Simulation summary

1. monoclinic hafnium oxide, P<sub>O</sub> defect, oxygen site having 4 hafnium neighbours, mean distance 2.20 Å, excess of spin-up over spin-down worth 0 μB at charge +3 and 1 μB at charge +2, charge +2 relaxed to a metastable form: HISS (remark: it has rearranged away from the named sites; one charge is never the lowest (negative U); such values missed their lab check) E<sub>em</sub> for electron capture at q = +3 (vertical, if radiative) 0.28 eV, vertical absorption energy for exciting an electron from the defect at charge +2 to the conduction band 2.68 eV